Computed values

DFT-r2SCAN predicts that monoclinic Mg₂CrTiN₄ [C2/m, no. 12] has a theoretical density of 4.47 g/cm3, an energy relative to competing phases of 22 meV/atom, an atomisation energy per atom of 5.04 eV per atom and a density of states at the Fermi energy of 0.14 per eV per atom.
G₀W₀@HSE06 with spin-orbit coupling gives monoclinic ordered LiHg₀.₅Cd₀.₅Bi [P2₁/m, no. 11] (start: HSE06) a classification margin from one-shot GW of 0.20 eV, an E_inv (G0W0, negative for inverted bands) of -0.64 eV and a persistent inversion energy in the single-shot GW approximation of -0.20 eV.
r2SCAN+DMFT at 600 K with a fixed double counting, paramagnetic predicts that Fe5Ni5Si6 [Amm2] (double counting: fixed, bands: r2scan, kelvin: 600) has an energy gap from paramagnetic DMFT of 0.0 eV, a largest screened local moment along one axis from paramagnetic DMFT of 0.80 μB and a maximum instantaneous local moment along a single axis (DMFT) of 1.85 μB.
DFT-r2SCAN gives Cr3CP [Cmcm] a theoretical density of 5.86 g/cm3, an energy relative to competing phases of 9 meV/atom, an atomisation energy per atom of 4.53 eV per atom and a density of states at the Fermi energy of 0.23 per eV per atom.
DFT-PBEsol gives Hf3Ti2Co2Pd13 [P4/mmm] a theoretical density of 12.08 g/cm3, an energy relative to competing phases of 44 meV/atom and a density of states at the Fermi energy of 0.30 per eV per atom.
DFT-HSE06 predicts that hexagonal Mg₁₉SbC₂ON₇S₂ [P6₃/mmc, no. 194] has a computed band gap of 1.53 eV.
DFT-r2SCAN gives monoclinic SrAg₂SnO₄ [C2/c, no. 15] a theoretical density of 6.21 g/cm3, an energy relative to competing phases of 56 meV/atom and an atomisation energy per atom of 4.32 eV per atom.
DFT-HSE06 gives K2CaSc2Te5 [R3m] a computed band gap of 0.90 eV.
r2SCAN+rVV10 gives the (123) surface of Tl2Cd3Te4 [Ibam] a surface energy per unit area of 0.33 J/m2.
DFT-r2SCAN gives the (116) surface of YMn2Si2 [I4/mmm] a surface energy per unit area of 1.70 J/m2.
DFT-r2SCAN gives V2SiO4 [Fddd] a largest atomic magnetic moment of 2.13 μB, a saturation magnetization of 0.00 T and a ferromagnetic stabilization energy relative to the lowest competing magnetic order of -148 meV per magnetic atom.
G0W0 with spin-orbit coupling gives pre-perovskite PbTiO₃ a computed band gap of 4.06 eV.